Calculations on the reaction CH2OH* → CH2* + OH* on Ru(0001) with RPBE//rev-vdW-DF2 (remark: not checked against measurements) yield a ΔE_rxn (species adsorbed separately) of -0.75 eV.
With RPBE//rev-vdW-DF2, we obtain for *HCOO → *HCO + *O over Mo(111) (remark: not checked against measurements) a ΔE_rxn (species adsorbed separately) of -0.05 eV.
Calculations on the reaction PH3 → PH2* + H* (with the H going to the surface's O, opening one of the surface's Si-O bonds) on amorphous SiO2 with 4.1 OH per nm² (1.45 nm² cell) with optB88-vdW//r2SCAN+rVV10 (remark: not checked against measurements; one patch of a glass that a learned potential made; the slab has a lower form) yield a ΔE_rxn (separated reactants → adsorbed products) of 0.64 eV.